{"compound": "NbMoCo", "space_group": "Fmmm", "method": "isotropic Eliashberg theory in PBEsol", "superconducting transition temperature from isotropic Eliashberg theory [K]": 5.0}
{"compound": "BaZn2P2", "space_group": "P-3m1", "method": "DFT (r2SCAN)", "calculated density [g/cm3]": 4.96, "formation energy with respect to competing phases [meV atom⁻¹]": 43, "cohesive energy of the solid [eV atom⁻¹]": 3.15}
{"compound": "CaPdN", "space_group": "P4/nmm", "method": "r2SCAN+rVV10", "computed band-gap energy [eV]": 0.00}
{"compound": "CaTeO3", "space_group": "Pnma", "method": "DD-r2SCANH with spin-orbit coupling", "computed band-gap energy [eV]": 5.78}
{"compound": "BaPt3P", "space_group": "P4/nmm", "method": "DFT (r2SCAN)", "calculated density [g/cm3]": 12.84, "formation energy with respect to competing phases [meV atom⁻¹]": 35, "cohesive energy of the solid [eV atom⁻¹]": 5.35, "DOS(E_F) [per eV per atom]": 0.47}
{"compound": "LaO(IO3)", "space_group": "Cc", "method": "r2SCAN+D4", "total magnetic moment per atom [μB per atom]": 0.00}
{"compound": "ellisite (Tl3AsS3)", "space_group": "R3m", "method": "DFT (r2SCAN)", "total magnetic moment per atom [μB per atom]": 0.00}
{"compound": "WRePt", "space_group": "P-6m2", "system": "wavelength: 633, thickness: 10", "method": "DFT-PBEsol", "chroma": 1, "planar-surface α_s [%]": 34, "luminous transmittance in daylight (10 nm film) [%]": 14, "width of the energy window where the principal components of Re ε differ in sign [eV]": 0.00, "reflectance difference between polarizations at 633 nm [points]": 6, "average 400–700 nm optical absorption per particle volume for a small spherical nanoparticle in water [μm² per μm³]": 9.6}
{"compound": "Ir4Zn3Ge", "space_group": "Im-3m", "method": "DFT (r2SCAN)", "volume [Å^3/atom]": 13.6}
{"compound": "Na2PbCl6", "space_group": "P312", "method": "r2SCAN+rVV10", "formation energy with respect to competing phases [meV atom⁻¹]": 37}
{"compound": "monoclinic V6C5", "space_group": "C2/m", "method": "DFT (r2SCAN)", "charge-current spin polarization P_j (majority spin positive) [%]": 0.0, "minimum directional plasma frequency [eV]": 2.91, "max. eigenvalue of the ω_p tensor [eV]": 3.50, "ρλ [10⁻¹⁶ Ω m²]": 13.5, "minimum ρλ over the transport axes [10⁻¹⁶ Ω m²]": 11.1, "ρ_0λ along the worst transport axis [10⁻¹⁶ Ω m²]": 15.6}
{"compound": "Sc7IrCl12", "space_group": "R-3", "method": "r2SCAN+rVV10", "total magnetic moment per atom [μB per atom]": 0.00}
{"compound": "rock-salt LaAs", "space_group": "Fm-3m", "method": "hybrid DFT (HSE06)", "calculated density [g/cm3]": 6.01, "formation energy with respect to competing phases [meV atom⁻¹]": -251}
{"compound": "Mg9Sc2O9N2", "space_group": "I4/mmm", "method": "G0W0@r2SCAN", "smallest direct quasiparticle gap from G0W0 on top of r2SCAN [eV]": 2.59, "energy difference between the lowest direct and fundamental quasiparticle gaps (G₀W₀, r²SCAN starting point) [eV]": 0.00}
{"compound": "Ta4Cu3", "space_group": "P6/mmm", "method": "linear response in PBEsol", "dimensionless e-ph coupling constant": 0.55}
{"compound": "DyPdGa", "space_group": "Pnma", "method": "r2SCAN, at 300 K with vibrations", "r2SCAN volume at 300 K including vibrational effects [Å^3/atom]": 19.62}
{"compound": "LiNiGa2", "space_group": "Fm-3m", "method": "DFT (r2SCAN)", "electrical resistivity of a square nanowire 8 nm wide at 300 K (r2SCAN) [uOhm cm]": 16.4}
{"compound": "VMoB3", "space_group": "Cmcm", "method": "DFT (r2SCAN)", "ΔH_f [eV atom⁻¹]": -0.66}
{"compound": "Rb2H2TeSe", "space_group": "C2/m", "method": "DD-RSH-CAM with spin-orbit coupling", "computed band-gap energy [eV]": 4.17}
{"compound": "AgScSe2", "space_group": "P63mc", "method": "r2SCAN+rVV10", "total magnetic moment per atom [μB per atom]": 0.00}
{"compound": "Ca3Y5Cu2Zn2", "space_group": "P4/mmm", "method": "a learned potential, which relaxed it where DFT didn't", "MLIP-relaxed volume [Å^3/atom]": 27.04, "formation energy from geometry optimization with a machine learning interatomic potential alone [eV atom⁻¹]": -0.161, "ML-potential energy above competing phases at the potential's own optimised structure [meV atom⁻¹]": 47}
{"compound": "W2ReB12", "space_group": "Cmcm", "method": "DFT (r2SCAN)", "total magnetic moment per atom [μB per atom]": 0.00}
{"compound": "KPbF3", "space_group": "R3c", "method": "DFT (r2SCAN)", "remark": "without LO-TO splitting", "ω_max(Γ) [cm-1]": 382}
{"compound": "TaO2I", "space_group": "Cm", "method": "hybrid DFT (HSE06)", "computed direct band gap [eV]": 1.68}